Calculated properties

MnCa₂SbO₆ (C2/m), neutral antisite Mn on the Ca sublattice, 40-atom cell, from the pure elements | r2SCAN+rVV10 (remark: not the ground state) | formation energy 3.6 eV
SnAgBaNaS₄ (I-4), neutral missing Sn atom, 32-atom cell, from the pure elements | r2SCAN meta-GGA | formation energy 5.4 eV
Pb2SnSe2Te (P-3m1), neutral Pb vacancy, 24-atom cell, from the pure elements | HSE06 hybrid DFT (remark: doubtful: it includes the strain energy of another functional's geometry) | formation energy 1.4 eV
Ag₅SnSe₆ (silver tin selenide) (C2/m), neutral antisite Se on the Ag sublattice (site 2 of 3), 36-atom cell, from the pure elements | PET-OMAD-S (machine-learned potential) | formation energy 0.3 eV
MgLa₃Ag₄ intermetallic (P4/mmm), neutral missing Ag atom (13-fold site), 32-atom cell, from the pure elements | r2SCAN+D3(BJ)+SOC (remark: doubtful: it includes the strain energy of another functional's geometry) | formation energy 1.0 eV
ordered Mn₅Ge₁.₅Si₁.₅ (P-62m), neutral missing Mn atom (next to 3 Ge, 2 Mn and 3 Si), 32-atom cell, from the pure elements | r2SCAN meta-GGA | formation energy 1.2 eV
ZrTiSe2Te2, neutral Ti-on-Te antisite in a sheet, 36-atom cell, from the pure elements | r2SCAN+D3(BJ)-ATM+SOC (remark: doubtful: it includes the strain energy of another functional's geometry) | formation energy 2.5 eV
Cd₃Mg₂S₄Te (R3m), neutral missing Mg atom (next to 1 S and 3 Te), 40-atom cell, from the pure elements | r2SCAN meta-GGA (remark: doubtful) | formation energy 3.8 eV
Sc8CN3S3 (R-3m), neutral S vacancy, 30-atom cell, from the pure elements | MACE-MPA-0 (machine-learned potential) | formation energy 4.0 eV
Al₃CuNiPdZr₃ (P-6), neutral missing Zr atom, 27-atom cell, from the pure elements | PET-OMat-S (machine-learned potential) | formation energy 2.9 eV
La₂Rh₃Ge (lanthanum rhodium germanide) (R-3m), neutral missing Ge atom, 24-atom cell, from the pure elements | DFT (PBEsol) | formation energy 3.1 eV
ZnCd₃Se₂Te₂ (Amm2), neutral antisite Te on the Zn sublattice, 32-atom cell, from the pure elements | DFT (PBEsol) | formation energy 2.5 eV
Mg₃RhPt₂ intermetallic (P-3m1), neutral antisite Pt on the Mg sublattice (next to 7 Pt and 1 Rh), 48-atom cell, from the pure elements | OFR2 (remark: doubtful: it includes the strain energy of another functional's geometry) | formation energy 1.8 eV
Pt₄Y₂Ge₃Si (P-4m2), neutral H in an interstitial position, 30-atom cell, from the pure elements | N12 (remark: doubtful: it includes the strain energy of another functional's geometry) | formation energy 0.4 eV
Ba2BiTaO6 (R-3), neutral Ta-on-Ba antisite, 40-atom cell, from the pure elements | DFT (PBEsol) (remark: doubtful) | formation energy 4.7 eV
LiSr₂AgO₄ (lithium strontium silver oxide) (P4/mmm), neutral missing O atom, 32-atom cell, from the pure elements | DFT (PBEsol) | formation energy 2.1 eV
Ta₃Ni₂ intermetallic (I4/mmm), neutral antisite Ta on the Ni sublattice, 25-atom cell, Ta-rich | DFT-LDA (remark: doubtful: it includes the strain energy of another functional's geometry) | formation energy 0.7 eV
Y₃Zn intermetallic (P4/mmm), neutral missing Y atom (4-fold site), 32-atom cell, Y-rich | HSE06 hybrid DFT (remark: doubtful: it includes the strain energy of another functional's geometry) | formation energy 2.2 eV
Hf₅IrNi₂ intermetallic (Fmmm), neutral antisite Ni on the Hf sublattice (15-fold site), 32-atom cell, from the pure elements | r2SCAN meta-GGA | formation energy 0.9 eV
GaIn₆PAs₆ (Imm2), neutral antisite Ga on the As sublattice (site 4 of 6), 28-atom cell, from the pure elements | TM (remark: doubtful: it includes the strain energy of another functional's geometry) | formation energy 1.9 eV
Pd₇SnSb₂ (palladium tin antimonide) (I4/mmm), neutral Pd self-interstitial, 30-atom cell, from the pure elements | r2SCAN meta-GGA | formation energy -0.2 eV
VCu₅Al₂ intermetallic (Pmmm), neutral missing Cu atom (next to 4 Al, 2 Cu and 2 V), 32-atom cell, from the pure elements | DFT (PBEsol) | formation energy 0.9 eV
La₄SbAs₂Te (P2/m), neutral missing Sb atom, 32-atom cell, from the pure elements | HSE06 hybrid DFT (remark: doubtful: it includes the strain energy of another functional's geometry) | formation energy 3.5 eV
In2GaAl3N6 (R3), neutral N vacancy (site 1 of 4), 48-atom cell, from the pure elements | r2SCAN meta-GGA | formation energy 4.6 eV